[optB88-vdW//r2SCAN+rVV10] amorphous SiO2 surface bearing 4.1 OH groups per nm², reaction [C4H9O3P]H* + HfI4 → [C4H9O3P]HfI3* + HI at a full inhibitor layer of butylphosphonic acid (bound by BuPO3H2 + OH* → PC4H10O3* + H2O; 3.4 per nm²), less one molecule per cell,, 1.45 nm² supercell (remark: not checked against measurements; a chelated product may be lower; one patch of a glass that a learned potential made; the slab has a lower form): overall reaction energy, separated reactants to separated products = -1.26 eV
[optB88-vdW//rev-vdW-DF2] surface reaction CH3C(CH2)NCCHN* → CH2C(CH2)NCCHN* + H* on the Ni-terminated δ-Ni2Si(100) surface (axes b < a < c) (remark: not checked against measurements): surface reaction energy ΔE, each adsorbate in its own cell = 0.30 eV
[rev-vdW-DF2//r2SCAN+rVV10] amorphous MoO3 with 4.1 OH per nm² (a model of molybdenum's native oxide), reaction butanal → C4H7O* + H* (as an enolate), 1.46 nm² cell (remark: not checked against measurements; one patch of a glass that a learned potential made): ΔE_rxn (separated reactants → adsorbed products) = -0.54 eV
[RPBE//r2SCAN+rVV10] (111) surface of silicon with one H atop every top-layer Si atom, etch step (*Si)SiCl3 → *SiCl + SiCl2(g) (SiCl2 leaving), 1.15 nm² surface cell (remark: r2SCAN+rVV10 missed its lab check on desorption): ΔE_r for forming the separated products = 1.05 eV, desorption energy (E_des) of the gas-phase product = -0.14 eV
[RPBE//rev-vdW-DF2] reaction Rh(acac)(CO)* → Rh(acac)* + CO* on Si-terminated MnP-type RhSi(011) (axes b < a < c), acac: acetylacetonate (remark: this method puts whole depositions too far uphill): surface reaction energy ΔE, each adsorbate in its own cell = 0.37 eV
[RPBE//rev-vdW-DF2] hfac* + H2O* → Hhfac* + OH* on Ir(111), Hhfac: hexafluoroacetylacetone (enol), hfac: hexafluoroacetylacetonate (remark: not checked against measurements): surface reaction energy ΔE, each adsorbate in its own cell = 0.29 eV
[rev-vdW-DF2] CH3NCCH2* → CH2CNCH2* + H* on the Si-terminated NiSi2(111) surface (remark: not checked against measurements): surface reaction energy ΔE, each adsorbate in its own cell = 0.72 eV
[RPBE//r2SCAN+rVV10] Ru(0001) with 1.0×10¹⁴ Cl/cm² on its terrace, etch step *RuO + *Cl → RuOCl(g) (the Ru is an adatom, and takes Cl from the terrace), 1.01 nm² surface cell (remark: not checked against measurements): energy of reaction to the adsorbed products, desorption energy not included = -0.08 eV
[r2SCAN+rVV10//rev-vdW-DF2] surface reaction Ru(CO)4_ads → Ru(CO)3_ads + CO_ads on RuAl(100), Al termination (remark: this method puts whole depositions too far uphill): surface reaction energy ΔE, each adsorbate in its own cell = -0.74 eV
[optB88-vdW//rev-vdW-DF2] elementary step MoO(NH)(OH)* → MoO(H2O)N* on β-Mo2N(001) with Mo/N termination (remark: this method puts whole depositions too far uphill): surface reaction energy ΔE, each adsorbate in its own cell = 1.01 eV
[HSE06-D3(BJ)//r2SCAN+rVV10] amorphous TiO2 surface bearing 4.1 OH groups per nm², reaction OH* + BuPO3H2 → O2P(OH)Bu* + H2O (BuPO3H2 = butylphosphonic acid), 1.46 nm² supercell (remark: not checked against measurements; one patch of a glass that a learned potential made; other bonds change too; the path is probably at a poor site): ΔE_rxn (separated reactants → adsorbed products) = -1.75 eV, overall reaction energy, separated reactants to separated products = -1.53 eV, product desorption energy = 0.22 eV
[r2SCAN+rVV10//rev-vdW-DF2] reaction Ti(N(CH3)2)2(NH3)* → Ti(N(CH3)2)(NH3)* + N(CH3)2* on N/Ti-terminated TiN(100) (remark: this method puts whole depositions too far uphill): surface reaction energy ΔE, each adsorbate in its own cell = 1.44 eV